First-principles data

| compound | system | functional | remark | reaction enthalpy at 298 K [eV] |
|---|---|---|---|---|
| the reaction Ti(N(CH3)2)3Cp(g) + 2 SiH3CH3(g) → TiSi2(s) + CpH(g) + HN(CH3)2(g) + 2 CH3NCH2(g) + 2 H2(g) + 2 CH4(g) | - | ωB97M(2) with measured sublimation enthalpies and rev-vdW-DF2's formation energy of the solid | the same calculation in ωB97M-V missed its lab check | 1.89 |
| the reaction Co(Me-amd)2(g) + 2 SiH2I2(g) → CoSi2(s) + 2 C2H2(g) + 4 HCN(g) + 7 H2(g) + 2 I2(g) | Me-amd: N,N'-dimethylacetamidinate | ωB97M-V with measured sublimation enthalpies and rev-vdW-DF2's formation energy of the solid | this method missed its lab check | 10.53 |
| the reaction Pt(MeCp)(CH3)3(g) + (CH3)3CNH2(g) → Pt(s) + CH3C(CH2)NH2(g) + 5 C2H4(g) | - | ωB97M-V with measured sublimation enthalpies | this method missed its lab check | 1.84 |